Computed values

r2SCAN+U shifted to the HSE06 gap gives O3 V1 Y1 in Imma a refractive index at 589 nm for light polarized along a of 2.43, a b-axis refractive index at 589 nm of 2.10 and an index of refraction for c-polarized light (589 nm) of 2.50. r2SCAN shifted to the HSE06 gap predicts that copper phosphate in P3̄m1 has a real part of the refractive index at 589 nm with the electric field perpendicular to c of 1.75 and an index of refraction for c-polarized light (589 nm) of 1.84.